DFT results

monoclinic AgTaO3 (C2/m) (under 1.5 GPa) was studied in DFT (PBEsol), where its mean electron effective mass equals 0.50 electron masses.

Within r2SCAN meta-GGA, orthorhombic ordered In0.5Al0.5P0.5Sb0.5 (P2221) is found to have a mean electron effective mass of 0.13 electron masses.

hexagonal KBaAs (P-62m) was studied in MS2, where its mean electron effective mass equals 0.24 electron masses.

tetragonal Zn2SiO4 (I-42d) (-1% [001] uniaxial strain) was studied in TPSS, where its mean electron effective mass equals 0.33 electron masses.

tetragonal Y3Ta2N5O2 (I4/mmm) was studied in EV93, where its mean electron effective mass equals 0.16 electron masses.

Within HSE06 hybrid DFT, tetragonal P3Cl14Br (I4/m) (-1% [110] uniaxial strain) is found to have a mean electron effective mass of 0.68 electron masses.

Within DFT (PBEsol), orthorhombic ordered Mg0.25Cd0.25Hg0.5Te (Pmm2) (remark: doubtful: the gap is so narrow that the bands may be inverted) is found to have a mean electron effective mass of 0.03 electron masses.

Within AK13, rhombohedral Cd5Be2S6Se (R3m) is found to have a mean electron effective mass of 0.38 electron masses.

Within HSE06 hybrid DFT, tetragonal MgLi2GeS4 (I-42m) (lattice parameters set to MgLi2SnS4 values) is found to have a mean electron effective mass of 0.35 electron masses.

Within HSE06+D3, triclinic C28H26Pb2 (P-1) (remark: doubtful: two programs disagree under rVV10) is found to have a mean electron effective mass of 2.51 electron masses.

tetragonal Rb2CdGeSe4 (I-4) was studied in SOGGA11, where its mean electron effective mass equals 0.71 electron masses.

Within DFT-LDA, triclinic C4Cl4S3 (P-1) is found to have a mean electron effective mass of 1.17 electron masses.

orthorhombic Cs2SeS2 (Cmc21) (-1% [001] uniaxial strain) was studied in HSE06 hybrid DFT, where its mean electron effective mass equals 0.62 electron masses.

Within r2SCAN meta-GGA, orthorhombic SrZrO3 (Cmcm) is found to have a mean electron effective mass of 0.62 electron masses.

Within MGGAC, rhombohedral Ag2HfWO6 (R3) is found to have a mean electron effective mass of 1.04 electron masses.

Within DFT (PBEsol), monoclinic Ag2HfS2Se (C2/m) (uniaxial ε_[010] = +2%, ε⊥ = 0) is found to have a mean electron effective mass of 0.37 electron masses.

orthorhombic AuAlSTe (I212121) was studied in DFT (PBEsol) (remark: doubtful: the gap is so narrow that the bands may be inverted), where its mean electron effective mass equals 0.07 electron masses.

Within r2SCAN+D3(BJ), C4H8N2O2Se (P-1) (remark: doubtful) is found to have a mean electron effective mass of 3.81 electron masses.

Within r2SCAN meta-GGA, fergusonite YNbO4 (C2/c) (+3.38% shear strain between [100] and [010]) (remark: doubtful) is found to have a mean electron effective mass of 1.64 electron masses.

tetragonal ordered Cd0.4Zn0.6Se (I-4m2) (under biaxial strain of +3.6% in the (001) plane) was studied in r2SCAN meta-GGA, where its mean electron effective mass equals 0.11 electron masses.

tetragonal AgAlSiSe4 (I-4) was studied in HSE06 hybrid DFT, where its mean electron effective mass equals 0.23 electron masses.

Within r2SCAN meta-GGA, tetragonal ordered PbMo0.5W0.5O4 (I-4) is found to have a mean electron effective mass of 1.18 electron masses.

Within r2SCAN meta-GGA, orthorhombic ordered MgSb0.5As1.5 (Cmc21) (under 0.5 GPa) is found to have a mean electron effective mass of 0.38 electron masses.

triclinic C4H6N2S4 (P-1) (under 1 GPa) was studied in r2SCAN+D3(BJ) (remark: doubtful), where its mean electron effective mass equals 3.02 electron masses.